Simulation summary

formula; space group; system; theory; remark; result
Cu3Ni4Zn(100); #139; 4.0 Å film; DFT-r2SCAN; -; total magnetic moment per atom 0.22 μ_B/atom
AlGe2La(001); #63; 7.1 Å film; DFT-HSE06; doubtful; N(E) within ~0.2 eV of E_F 0.325 states/eV per atom
Au3Pt2; #166; -; SG4; doubtful: it includes the strain energy of another functional's geometry; formation energy 0.03 eV/atom
Al2SrZn2(100); #139; 6.3 Å film; TM; -; workfunction 3.56 eV